| Formula | Symmetry | Functional | Average distance from the Zr site to its 3 nearest neighbors [Å] |
|---|---|---|---|
| ZrNbW2C2 (zirconium niobium tungsten carbide) | Pm, no. 6 | r²SCAN | 2.278 |